DFT results

formula; space group; case; theory; remark; result
stannite Cu2HgGeS4; I-42m; Zn substituting for Cu, 1 in 8; N12; doubtful: it includes the strain energy of another functional's geometry; ΔE_sub 0.12 eV
LiVF4; Cmmm; -; WC; -; bulk elastic modulus 63 GPa
Sr₄PbO₅; I4; neutral Va_Pb defect, 40 atoms/cell; DFT-HSE06; -; "average nearest-neighbor outward relaxation at the defect site 0.869 Å; max. displacement of host atoms 0.869 Å"
InAlSe2; R3m; -; DFT-PBEsol; -; "Hill shear modulus 29.04 GPa; Young's modulus (Voigt–Reuss–Hill average) 73.34 GPa; elastic constant C11 92.70 GPa; elastic constant C12 33.84 GPa; elastic constant C13 29.56 GPa; elastic constant C33 92.05 GPa"
CdPbAsSb; I2₁2₁2₁; -; DFT-r2SCAN; -; DOS within ~0.4 eV of E_F 0.148 states/eV per atom
Ru₃Co₃Ni₂Al₄; P2/m; (100) surface, 12.1 Å slab; SevenNet-l3i5 (machine-learned potential); -; γ_surf 2.08 J/m2
Cu₂HfSSe₂; P1̄; neutral Va_Se defect (4-fold site), supercell size: 24 atoms, reference: pure elements; DFT-HSE06; -; formation enthalpy 3.04 eV
gallium selenide; -; neutral Ga_Se defect in a sheet, gallium-rich, 36 atoms/cell; DFT (LDA); doubtful: it includes the strain energy of another functional's geometry; formation enthalpy 1.90 eV
HfNbTi₂C₄; Cm; (010) surface, 4.7 Å slab; SevenNet-0 (machine-learned potential); -; γ_surf 3.37 J/m2
ordered SrHf₀.₅Ti₀.₅O₃; C2/m; Ta_Ti defect, 1 out of 4; r2SCAN+D3(BJ)-ATM; doubtful: the moment doesn't fit the electron count, so bands are partly filled on this k-mesh; "total spin magnetic moment of the cell 0.767 μ_B; largest single-site spin moment (m_max) 0.224 μ_B"
MnC₂O₆; R3̄; 2D sheet, 1L; r2SCAN+rVV10; doubtful; electron effective mass m* 5.95 m_e
Ca₄PdO₆; R3̄c; Mg_Ca defect (6-fold site), 1 out of 16; GW (G0W0@r2SCAN); -; "theoretical max. energy gap near E_F 3.976 eV; theoretical energy gap between occupied and unoccupied states 3.976 eV"